CoP4Ru3Y2 (C222) / DFT (r2SCAN) / average nearest-neighbor distance around Ru (CN = 4): 2.327 Å